Calculated properties

isolated Zn adatom on Cl-passivated Si(111) with one Cl per top-layer Si atom
functional: r2SCAN+rVV10
remark: this method missed its lab check on barriers; a barrier under about 0.01 eV isn't resolved
hopping diffusion barrier in the easiest direction: 0.009 eV

rutile tin dioxide, Mn_Sn defect, charge -1, spin 2, about C2h symmetry, nucleus: Sn with 6 O at 2.01 to 2.09 Å, 3.16 Å from the atom with the most spin, mean of 2 alike
functional: DD-PBE0 on HSE06 geometries
remark: the isotropic part lacks core polarization
isotropic ¹¹⁹Sn hyperfine coupling a: -47.9 MHz
axial ¹¹⁹Sn hyperfine coupling b (A∥ = a + 2b): -1.51 MHz